DFT results

Compound  Case  Functional  Remark  Shortest bond from adsorbate F to surface Si [Å]
atomic F adsorbed on Si0.5Ge0.5(100), with OH on each dimer's Si and H on its Ge, on alternate sides of the row  coverage 0.82 per nm²  r2SCAN+rVV10  one random arrangement of the alloy; a bond of the surface opens  1.61
atomic F adsorbed on Si-terminated Mo3Si(110)  -  rev-vdW-DF2  -  1.64